Calculated properties

As substituting for Si at the Ti5Si3(0001)/Si(111) interface, 1.95×10¹⁴ atoms/cm² by r²SCAN (remark: another sort of site lies lower; the contact is strongly strained; the reference site may not be converged; an idealized interface; this method failed its lab check) -> segregation energy relative to bulk silicon -1.25 eV, dopant energy at the interface relative to that in bulk Ti5Si3 -0.19 eV, partition energy in Ti5Si3 relative to Si -1.06 eV
Pm-3m TmAu(100) on Fm-3m Ir2P(100) by r2SCAN+rVV10 -> work of separation 4.79 J/m2, closest atomic contact across the interface 2.61 Å, Φ(TmAu) − Φ(Ir2P) -1.47 eV
ScCu2Ga on top of AlSb(110) by r2SCAN with HSE06 band edges (remark: this method failed its lab check) -> n-type Schottky barrier height 0.46 eV, p-type Schottky barrier height 1.11 eV
ZrN(100) contact to ML MoSSe (Se side down) by r2SCAN+rVV10 with HSE06 band edges (remark: this method failed a lab check: a barrier's change between two contacts, against spectra) -> n-type Schottky barrier height 0.32 eV, p-type Schottky barrier height 1.627 eV